Simulation summary

We ran r²SCAN+rVV10 on a vacuum-separated ZrO$_2$ (111) slab containing 6 cation layers and constructed from the monoclinic structure (space group P21/c) (without passivation, 1 Ge_Zr per 49 Å² cell, dopants in the top cation layer) (remark: not checked against measurements; includes a lasting rearrangement of the host) and found that its ECN_av(Ge) is 3.8, its avg. bond length (Ge) is 1.777 angstrom, its mean Ge Bader charge is 2.38 e and its mean per-bond change in bond vector at large distances from the dopants is 0.02 angstrom.